crystal, space group, functional, result
Sc5Au2, Ibam, r2SCAN, Fermi-level DOS projected onto Sc 3d orbitals (per eV per Sc atom) 0.50; Fermi-level DOS projected onto Au 5d orbitals (per eV per Au atom) 0.053
CrPd14In, P4/mmm, r2SCAN, Fermi-level DOS projected onto Cr 3d orbitals (per eV per Cr atom) 1.90; Fermi-level DOS projected onto Pd 4d orbitals (per eV per Pd atom) 1.23; Fermi-level DOS projected onto In 5s orbitals (per eV per In atom) 0.071; Fermi-level DOS projected onto In 5p orbitals (per eV per In atom) 0.17
ScNi2, Fd-3m, r2SCAN, Fermi-level DOS projected onto Sc 3d orbitals (per eV per Sc atom) 0.49; Fermi-level DOS projected onto Ni 3d orbitals (per eV per Ni atom) 0.47
intermetallic Sr3CaRh, C2221, r2SCAN+rVV10, Fermi-level DOS projected onto Sr 4d orbitals (per eV per Sr atom) 0.64; Fermi-level DOS projected onto Ca 3d orbitals (per eV per Ca atom) 0.36; Fermi-level DOS projected onto Rh 4d orbitals (per eV per Rh atom) 0.11
intermetallic LiPd2Al4, R-3m, r2SCAN, Fermi-level DOS projected onto Pd 4d orbitals (per eV per Pd atom) 0.14; Fermi-level DOS projected onto Al 3p orbitals (per eV per Al atom) 0.36
BiPd2F8, C2/m, r2SCAN+rVV10, Fermi-level DOS projected onto Bi 6s orbitals (per eV per Bi atom) 0.003; Fermi-level DOS projected onto Bi 6p orbitals (per eV per Bi atom) 0.008; Fermi-level DOS projected onto Pd 4d orbitals (per eV per Pd atom) 0.41; Fermi-level DOS projected onto F 2p orbitals (per eV per F atom) 0.033
intermetallic FeCo5Al6, Cmmm, r2SCAN, Fermi-level DOS projected onto Fe 3d orbitals (per eV per Fe atom) 0.28; Fermi-level DOS projected onto Co 3d orbitals (per eV per Co atom) 0.27; Fermi-level DOS projected onto Al 3p orbitals (per eV per Al atom) 0.060
intermetallic CaZnGa, P-6m2, r2SCAN, Fermi-level DOS projected onto Ca 3d orbitals (per eV per Ca atom) 0.41; Fermi-level DOS projected onto Zn 3d orbitals (per eV per Zn atom) 0.009; Fermi-level DOS projected onto Ga 4s orbitals (per eV per Ga atom) 0.019; Fermi-level DOS projected onto Ga 4p orbitals (per eV per Ga atom) 0.45
SrAu2Sn, P63/mmc, r2SCAN, Fermi-level DOS projected onto Sr 4d orbitals (per eV per Sr atom) 0.40; Fermi-level DOS projected onto Au 5d orbitals (per eV per Au atom) 0.097; Fermi-level DOS projected onto Sn 5s orbitals (per eV per Sn atom) 0.078; Fermi-level DOS projected onto Sn 5p orbitals (per eV per Sn atom) 0.68
CrAlB4 (chromium aluminum boride), Immm, r2SCAN, Fermi-level DOS projected onto Cr 3d orbitals (per eV per Cr atom) 0.56; Fermi-level DOS projected onto Al 3p orbitals (per eV per Al atom) 0.015; Fermi-level DOS projected onto B 2p orbitals (per eV per B atom) 0.060
ZrTiN2 (zirconium titanium nitride), R-3m, r2SCAN, Fermi-level DOS projected onto Zr 4d orbitals (per eV per Zr atom) 0.42; Fermi-level DOS projected onto Ti 3d orbitals (per eV per Ti atom) 0.88; Fermi-level DOS projected onto N 2p orbitals (per eV per N atom) 0.11
Hf4MnIr2, R-3m, r2SCAN, Fermi-level DOS projected onto Hf 5d orbitals (per eV per Hf atom) 0.51; Fermi-level DOS projected onto Mn 3d orbitals (per eV per Mn atom) 0.51; Fermi-level DOS projected onto Ir 5d orbitals (per eV per Ir atom) 0.17